Simulation summary

We ran r²SCAN on Mg6Au5 in Immm, no. 71 and found that its gold 5d occupation number per atom is 9.8 and its Au 5d-band center vs. EF (occupied states) is -5.09 eV.

When Mg4Cu3Au in P4/mmm is calculated with r²SCAN, the copper 3d occupation number per atom is 9.9, the Cu 3d-band center vs. EF (occupied states) is -3.12 eV, the gold 5d occupation number per atom is 9.8 and the Au 5d-band center vs. EF (occupied states) is -5.37 eV.